r2SCAN gives Nb3Fe8Rh (P3m1) a Bader volume averaged over Nb sites of 14.4 Å³, a Bader volume averaged over Fe sites of 12.4 Å³ and a Bader volume averaged over Rh sites of 17.7 Å³.
r2SCAN predicts that the potassium yttrium scandium sulfide K3YSc2S6 (C2/m) has a Bader volume averaged over K sites of 20.6 Å³, a Bader volume averaged over Y sites of 14.3 Å³, a Bader volume averaged over Sc sites of 10.4 Å³ and a Bader volume averaged over S sites of 31.8 Å³.
r2SCAN+U gives MgMn2(PO4)2 (Amm2) a Bader volume averaged over Mg sites of 5.3 Å³, a Bader volume averaged over Mn sites of 9.9 Å³, a Bader volume averaged over P sites of 2.8 Å³ and a Bader volume averaged over O sites of 14.7 Å³.
r2SCAN predicts that the thorium platinum silicide ThPt2Si2 (P4/nmm) has a Bader volume averaged over Th sites of 20.8 Å³, a Bader volume averaged over Pt sites of 22.5 Å³ and a Bader volume averaged over Si sites of 11.9 Å³.
r2SCAN+U gives SrMnSi4O10 (P4/ncc) a Bader volume averaged over Sr sites of 17.1 Å³, a Bader volume averaged over Mn sites of 14.7 Å³, a Bader volume averaged over Si sites of 2.8 Å³ and a Bader volume averaged over O sites of 17.6 Å³.
r2SCAN predicts that Y3Ni4In7 (C2/m) has a Bader volume averaged over Y sites of 16.7 Å³, a Bader volume averaged over Ni sites of 18.4 Å³ and a Bader volume averaged over In sites of 22.6 Å³.
r2SCAN+rVV10 predicts that whewellite (CaC2O4·H2O) has a Bader volume averaged over Ca sites of 11.4 Å³, a Bader volume averaged over H sites of 1.8 Å³, a Bader volume averaged over C sites of 5.2 Å³ and a Bader volume averaged over O sites of 16.1 Å³.
r2SCAN predicts that Ti8MnGe2 (Immm) has a Bader volume averaged over Ti sites of 13.0 Å³, a Bader volume averaged over Mn sites of 21.5 Å³ and a Bader volume averaged over Ge sites of 24.9 Å³.